{"compound": "Si5Ge7N16", "space_group": "P1", "system": "carbon-for-nitrogen substitution (site 10 of 16), substitution level 1/16", "method": "PBEsol", "remark": "doubtful: it includes the strain energy of another functional's geometry", "substitution energy [eV]": 3.48}